Task: estimate the r²SCAN result for Cr2MnFe in No. 47.
Answer: ħω_p (intraband, unscreened) 3.12 eV, lowest principal unscreened plasma frequency 2.10 eV, lowest plasmon frequency 11.68 eV, solar absorptance αs (opaque) 47 %, daylight transmittance of a 10 nm film 16 % and width of the hyperbolic region 0.00 eV

Task: estimate the r²SCAN result for Ca2AuGe in No. 123.
Answer: ħω_p (intraband, unscreened) 4.51 eV, lowest principal unscreened plasma frequency 3.49 eV, lowest plasmon frequency 11.75 eV, plasmonic quality factor −ε1/ε2 at 633 nm 1.2, solar absorptance αs (opaque) 33 % and daylight transmittance of a 10 nm film 44 %

Q: What does r²SCAN give for Sc2MgIr5B2 in P4/mbm?
A: The ħω_p (intraband, unscreened) is 3.40 eV, the lowest principal unscreened plasma frequency is 2.83 eV, the lowest plasmon frequency is 22.48 eV, the solar absorptance αs (opaque) is 49 %, the daylight transmittance of a 10 nm film is 19 % and the width of the hyperbolic region is 0.00 eV.

Q: What does r²SCAN give for Pd4Au3Zn2 in No. 12?
A: The ħω_p (intraband, unscreened) is 5.94 eV, the lowest principal unscreened plasma frequency is 5.11 eV, the plasmonic quality factor −ε1/ε2 at 633 nm is 0.43, the solar absorptance αs (opaque) is 35 %, the daylight transmittance of a 10 nm film is 29 % and the width of the hyperbolic region is 0.00 eV.

Q: What does r²SCAN give for cubic UNi2Sn?
A: The ħω_p (intraband, unscreened) is 2.65 eV, the lowest plasmon frequency is 15.10 eV, the solar absorptance αs (opaque) is 45 %, the daylight transmittance of a 10 nm film is 26 % and the mean imaginary dielectric constant ε₂ due to interband transitions at wavelengths of 800 to 2500 nm is 44.

Task: estimate the r2SCAN+rVV10 result for Cs3Ag2PdBr9 in No. 164.
Answer: ħω_p (intraband, unscreened) 1.62 eV, lowest plasmon frequency 2.25 eV, optical transparency window width ΔE above the plasmon 0.00 eV, plasmonic quality factor −ε1/ε2 at 633 nm 0.47, solar absorptance αs (opaque) 65 % and daylight transmittance of a 10 nm film 81 %

Q: What does r²SCAN give for Mg2Zn2Ga3 in No. 12?
A: The ħω_p (intraband, unscreened) is 8.09 eV, the lowest principal unscreened plasma frequency is 5.89 eV, the lowest plasmon frequency is 12.93 eV, the plasmonic quality factor −ε1/ε2 at 633 nm is 0.99, the solar absorptance αs (opaque) is 18 % and the daylight transmittance of a 10 nm film is 12 %.

Q: What does r²SCAN give for La3Ag9Au2 in No. 71?
A: The ħω_p (intraband, unscreened) is 3.49 eV, the lowest principal unscreened plasma frequency is 2.87 eV, the lowest plasmon frequency is 8.64 eV, the plasmonic quality factor −ε1/ε2 at 633 nm is 0.69, the solar absorptance αs (opaque) is 36 % and the daylight transmittance of a 10 nm film is 37 %.

Task: estimate the r²SCAN result for Sr3Pd4Al4 in No. 71.
Answer: ħω_p (intraband, unscreened) 3.89 eV, lowest principal unscreened plasma frequency 3.30 eV, lowest plasmon frequency 12.50 eV, plasmonic quality factor −ε1/ε2 at 633 nm 0.52, solar absorptance αs (opaque) 40 % and daylight transmittance of a 10 nm film 38 %

Q: What does r²SCAN give for Ca4PdIn3 in No. 123?
A: The ħω_p (intraband, unscreened) is 5.89 eV, the lowest plasmon frequency is 10.69 eV, the plasmonic quality factor −ε1/ε2 at 633 nm is 1.0, the solar absorptance αs (opaque) is 31 %, the daylight transmittance of a 10 nm film is 45 % and the width of the hyperbolic region is 0.00 eV.

Task: estimate the r²SCAN result for ScPt5 in P-62m.
Answer: ħω_p (intraband, unscreened) 4.78 eV, lowest principal unscreened plasma frequency 4.70 eV, lowest plasmon frequency 23.85 eV, plasmonic quality factor −ε1/ε2 at 633 nm 0.54, solar absorptance αs (opaque) 35 % and daylight transmittance of a 10 nm film 25 %

Q: What does r²SCAN give for CaLa2Ni2 in P4/mbm?
A: The ħω_p (intraband, unscreened) is 3.07 eV, the lowest principal unscreened plasma frequency is 3.01 eV, the lowest plasmon frequency is 10.37 eV, the plasmonic quality factor −ε1/ε2 at 633 nm is 0.19, the solar absorptance αs (opaque) is 39 % and the daylight transmittance of a 10 nm film is 24 %.